Task: estimate the HSE06 result for a sulfur atom occupying a selenium lattice site (site 5 of 5) in Pt3ZrSe5Te3 (P3m1, No. 156) (substituted fraction x = 1/15) (remark: doubtful: it includes the strain energy of another functional's geometry).
Answer: substitution energy -0.25 eV